Computed values

We ran transition-state theory on r2SCAN+rVV10 on the reaction Ga(CH3)3(g) + H* → Ga(CH3)2* + CH4(g) (exchange with a surface group; the molecule's C atom bonds to the surface group's H atom, and the rest of the molecule stays on the surface) at a surface N atom on H-covered GaN(000-1) surface (0.75 ML H coverage, 1.05 nm² surface cell) (remark: not checked against measurements) and found that its log10(rate/s⁻¹) per free site from the gas at 1 Torr, 700 °C is 1.6, its log10(rate/s⁻¹) per free site from the gas at 1 Torr, 900 °C is 1.4, its log10(rate/s⁻¹) per free site from the gas at 1 Torr, 1100 °C is 1.3, its log10 k (s⁻¹) for barrier crossing from the adsorbed state, 700 °C is 6.9, its log10 k (s⁻¹) for barrier crossing from the adsorbed state, 900 °C is 8.1 and its log10 k (s⁻¹) for barrier crossing from the adsorbed state, 1100 °C is 9.0. When an isolated pair of neutral As and Ta atoms (lowest electronic state found, spin-unrestricted) is calculated with scalar-relativistic CCSD(T) (remark: unlike r2SCAN's), the net number of unpaired spins at a separation of 1.3 Å is 2, the net number of unpaired spins at a separation of 1.5 Å is 2 and the net number of unpaired spins at a separation of 2.2 Å is 0.00.